Computed values

| crystal | symmetry | system | method | density of states within about 0.4 eV of the Fermi level [states/eV per atom] |
|---|---|---|---|---|
| Ca-Au-Ag-In compound Ca₃Au₂AgIn₃ | P31m, No. 157 | neutral Au-on-In antisite defect, supercell of 27 atoms | HSE06 hybrid DFT | 0.413 |
| ordered Hf₀.₅Ti₀.₅Se₁.₅Te₀.₅ | P2₁/m, No. 11 | neutral Cu at an interstitial site, supercell of 24 atoms | r2SCAN meta-GGA | 0.414 |